Simulation summary

compound	space group	case	theory	remark	result
orthorhombic Nb3MoCo2(110) surface	#42	t_film = 8.5 Å	DFT-PBEsol	-	WF 4.32 eV
hexagonal titanium(IV) carbide	#194	N_C, 1 out of 16	optB88-vdW	doubtful: it includes the strain energy of another functional's geometry	energy of substitution -2.77 eV
rhombohedral Ga2SeS	#160	2D slab, thickness of 3 layers	PBE+D3(BJ)	-	energy of cleavage 0.31 J/m^2
monoclinic WMoO6	#6	2D slab, thickness of 2 layers	rev-vdW-DF2	doubtful	IP 9.02 eV
LiNbO3-type ScFeO3	-	Fe_Sc^{0}, supercell of 40 atoms	DFT-PBEsol	-	net magnetic moment of the simulation cell (spin only) 5 Bohr magnetons; maximum site-projected spin moment 4.013 Bohr magnetons
rhombohedral BaPb3(0001) surface	#166	t_film = 22.9 Å	DFT-r2SCAN	-	DOS near E_F (about ±0.2 eV) 0.455 states/eV per atom
MoO3	Pnna	neutral O interstitial, 32-atom cell, Mo-rich	DFT-r2SCAN	-	E_form 4.39 eV
wurtzite magnesium monoxide	-	O_i^{0}, Mg-rich environment, 36 atoms per supercell	DFT-PBEsol	-	E_form 6.71 eV
hexagonal LaNiZn	#189	-	DFT (LDA)	-	DOS near E_F (about ±0.2 eV) 0.692 states/eV per atom
Ag10P2S8I3Cl	Cm	-	DFT-r2SCAN	-	formation enthalpy -0.33 eV per atom
orthorhombic PtPdSn8(100) surface	#21	t_film = 13.1 Å	DFT (LDA)	-	WF 4.43 eV
Sb6Se2Te7	C2/m	sheet, 2 layers	PET-OMat-S+D3(BJ) (machine-learned potential)	-	energy of cleavage 0.40 J/m^2
monoclinic YScN2	#12	-	PET-MAD-S 1.6 (machine-learned potential)	-	volume 13.1 Å^3/atom
Ga2TeSe	-	2D slab	DFT-PBEsol	doubtful	IP 5.61 eV
rutile MnF2	P42/mnm	(001) surface, 9.9 Å film	WC	not the ground state	electron affinity χ 2.99 eV
rhombohedral MgNiO2	#166	V_O^{0}, 28-atom supercell, elemental reference states	DFT-PBE	-	E_form 3.92 eV